First-principles data

r2SCAN+DMFT at 600 K with a fixed double counting run on tetragonal Ni2PtAl3 in P4/mmm, tetragonal finished: magnetic ions' share of the states at the poorer edge of the gap by DMFT, taken as 0 if there is no gap or a wide band sets it = 0.00 %
DFT-r2SCAN run on hexagonal Th2TcAl3(11-20) in P63/mmc, hexagonal finished: work function = 3.53 eV
DFT-r2SCAN run on orthorhombic YNiH3 in Cmcm, orthorhombic finished: density = 5.38 g/cm³, energy above competing phases = 5 meV/atom, cohesive energy = 3.72 eV/atom, states at Fermi level = 0.18 per eV per atom
r2SCAN+rVV10 run on olivine-type Ca2SnS4(121) finished: ionization potential = 5.69 eV
an independent-particle absorption spectrum (r2SCAN, shifted to G0W0's gap) run on rutile GeO2 in P42/mnm, tetragonal, gap: G0W0, wavelength: 589, thickness: 500 finished: calculated height of the onset of absorption above the band gap = 0.83 eV, refractive index at 589 nm = 1.90, birefringence at 589 nm = 0.073 [observed: refractive index = 2.05 (tetragonal, rutile); GeO2 (hexagonal, P3121): size of the birefringence = 0.04]
r2SCAN+rVV10 run on rhombohedral ZnGaPS in R3m, rhombohedral finished: formation energy = -0.72 eV per atom
DFT-r2SCAN run on monoclinic Er3Co2Ge4 in C2/m, monoclinic finished: volume = 18.2 Å³ per atom
DFT-r2SCAN run on monoclinic Na2CrF4(10-2) in P21/c, monoclinic finished: ionization potential = 2.91 eV